Crystal & Space group & Case & Theory & Remark & Result \\
\hline
Co2 Fe1 N1 Rh1 & P2/m, No. 10 & phosphorus on the nitrogen site, 1 in every 6 substituted & PBEsol & - & mean density of states in a window of roughly ±0.4 eV centred on EF 1.054 states/eV per atom; spin polarization near the Fermi level -28.70 %; cell spin magnetic moment 34.67 Bohr magnetons; maximum local spin moment 2.497 Bohr magnetons \\
HgP2 & P43212 & (001) surface, 4.9 Å film & r2SCAN & - & calculated min. direct gap 1.639 eV \\
N1 S1 Zr4 & - & film with its surfaces parallel to the (110) planes, film thickness ca. 8 Å, Miller indices {100} in the underlying tetragonal lattice, O substitution at the outermost S positions & PBEsol & - & mean nearest-neighbour distance 2.201 Å; geometric thickness (center to center of the outermost atoms) 6.974 Å; substituent–host nearest-neighbor distance in the film 2.022 Å \\
Au8 Pd1 & - & film with its surfaces parallel to the (110) planes, ≈12-Å-thick layer, film plane {100} in the underlying cubic frame & r2SCAN & - & vacuum work function 5.15 eV \\
Cd2 Mg1 S5 Zn2 (010) & Imm2, No. 44 & t_film = 7.9 Å & HISS+SOC & - & calculated bandgap 3.54 eV \\
Ba2 Nb5 O9 & P4/mmm, No. 123 & tantalum on the barium site, 1 in every 4 substituted & PBEsol & - & unit cell dimension a 4.162 Å; c lattice constant 12.06 Å; atomic volume change ΔΩ/Ω0 -0.402 % \\
Au8 Cd1 Cu5 Zn2 & P-1, No. 2 & middle pair & r2SCAN & doubtful & defect pairing energy (negative when pairing is favourable) -0.149 eV \\
Ca1 Ge1 Pt1 & P31m, No. 157 & neutral calcium antisite on the platinum site (next to 6 Ca and 3 Ge), supercell size: 27 atoms, reference: pure elements & TM & doubtful: it includes the strain energy of another functional's geometry & defect formation energy 2.82 eV \\
Al1 Pd1 Rh1 Zr1 & I-4m2, No. 119 & - & PBEsol & - & ΔHf -0.87 eV per atom \\
Cd4 P7 Te1 & P1, No. 1 & dopants on mutually distant sites & r2SCAN & - & defect pairing energy (negative when pairing is favourable) -0.633 eV \\
Ga1 N1 O2 Zn2 (100) & Cmc21, No. 36 & t_film = 4.8 Å & vdW-DF3-opt1 & doubtful: it includes the strain energy of another functional's geometry & surface formation energy 1.07 J/m² \\
MgMnVP2O8F2 & P-1 & neutral P vacancy, 30-atom cell & CAM-B3LYP & doubtful: the result may have an error that comes from the set-up or the analysis & maximum local spin moment 3.179 Bohr magnetons \\
HfZrTiTeSe5 & Cm & - & LDA & doubtful: it includes the strain energy of another functional's geometry & ΔHf -1.21 eV per atom \\
Ge2 In1 La2 & P4/mbm, No. 127 & gallium on the indium site, 1 in every 6 substituted & PBEsol & - & substitution energy 0.21 eV \\
Pb1 Te2 & I4/mcm, No. 140 & bromine on the tellurium site, 1 in every 16 substituted & rSCAN & doubtful: it includes the strain energy of another functional's geometry & substitution energy -0.52 eV \\
Al1 In1 Sb2 & R3m, No. 160 & germanium on the aluminum site (site 2 of 2), 1 in every 8 substituted & WC & doubtful & cell spin magnetic moment 0.127 Bohr magnetons; maximum local spin moment 0.017 Bohr magnetons \\